- Cr-Pd compound Cr$_{3}$Pd$_{7}$ [C2/m], (110) slab, 14.9 Å film: DFT (r2SCAN) (remark: not the ground state) surface energy per unit area 1.76 J/m²
- Ru-Pt-Ni-Al compound RuPtNiAl$_{3}$ [P4mm], (110) slab, 6.4 Å film: HISS (remark: doubtful: it includes the strain energy of another functional's geometry) surface energy per unit area 1.91 J/m²
- V-Ir-Pt compound V$_{5}$Ir$_{4}$Pt [P4/mmm], (110) slab, 7.7 Å film: hybrid DFT (HSE06) (remark: doubtful: it includes the strain energy of another functional's geometry) surface energy per unit area 3.23 J/m²
- EuPdGe3 [I4mm], (100) surface, 4.4 Å film: DFT (r2SCAN) surface energy per unit area 0.83 J/m²
- SrHN (110) [I4mm], 7.9 Å film: rev-vdW-DF2 (remark: doubtful: it includes the strain energy of another functional's geometry) surface energy per unit area 0.34 J/m²
- Ti$_{4}$AuAsN$_{2}$ (11$\bar{2}$0) [P$\bar{6}$m2], 7.7 Å film: rev-vdW-DF2 (remark: doubtful: it includes the strain energy of another functional's geometry) surface energy per unit area 1.98 J/m²
- SrAl [R-3m], (11-20) surface, 4.5 Å film: HSE03 (remark: doubtful: it includes the strain energy of another functional's geometry) surface energy per unit area 0.67 J/m²
- face-centered cubic elemental rhodium (001), 17.0 Å film: DFT-PBEsol surface energy per unit area 2.76 J/m²
- Mg-Y-In compound MgY$_{4}$In$_{3}$ [I4/mmm], (100) slab, 7.9 Å film: hybrid DFT (HSE06) (remark: doubtful: it includes the strain energy of another functional's geometry) surface energy per unit area 1.00 J/m²
- Ba8ZnGa2 [C2/m], (010) surface, 8.6 Å film: DFT (r2SCAN) surface energy per unit area 0.41 J/m²
- Hf-Rh-Zn compound Hf$_{2}$RhZn [P4/mmm], (110) slab, 4.6 Å film: hybrid DFT (HSE06) (remark: doubtful: it includes the strain energy of another functional's geometry) surface energy per unit area 1.76 J/m²
- PbSn4Se5 [C2/m], (100) surface, 18.3 Å film: DFT (r2SCAN) (remark: doubtful: the cells may differ in a second way, such as a distortion that only some of them made, so their differences needn't come from the stated change) surface energy per unit area 0.25 J/m²
- Fe-Co-Ni compound Fe$_{4}$Co$_{4}$Ni$_{5}$ [I4/m], (100) slab, 4.5 Å film: DFT (r2SCAN) surface energy per unit area 2.60 J/m²
- Al$_{3}$As$_{2}$Sb (10$\bar{1}$0) [P6$_{3}$mc], 10.7 Å film: WC (remark: doubtful: it includes the strain energy of another functional's geometry) surface energy per unit area 0.59 J/m²
- Mn$_{6}$Ge$_{2}$P (10$\bar{1}$0) [P$\bar{6}$2m], 21.9 Å film: r²SCAN+rVV10 (remark: doubtful: it includes the strain energy of another functional's geometry) surface energy per unit area 1.95 J/m²
- ScCr$_{6}$Ge$_{6}$ (scandium chromium germanide) [P6/mmm], (10$\bar{1}$1) slab, 7.6 Å film: DFT (r2SCAN) (remark: doubtful: the cells may be in different spin or electronic states, so their differences needn't come from the stated change) surface energy per unit area 1.32 J/m²